PET-OMat-S+D3(BJ) (machine-learned potential) predicts that tetragonal BPO4 (I-4) (pressure: 15 GPa) has an enthalpy with the P3121 phase taken as zero of 23.80 meV per atom.